Rh2Si (Pnma) (0.2 at.% excess Rh) was studied in RPBE + transition-state theory with r²SCAN vibrations (remark: the same calculation in r2SCAN missed its lab check on diffusion in compounds; a lower path may exist), where its Ea of the net-transport (non-tracer) diffusivity of Rh along b at 300 °C equals 2.61 eV, its log₁₀ of the b-axis Rh diffusivity for net mass transport (not the tracer diffusivity) in cm²/s at 100 °C equals -35.9, its log₁₀ of the b-axis Rh diffusivity for net mass transport (not the tracer diffusivity) in cm²/s at 300 °C equals -23.6 and its log₁₀ of the b-axis Rh diffusivity for net mass transport (not the tracer diffusivity) in cm²/s at 400 °C equals -20.2.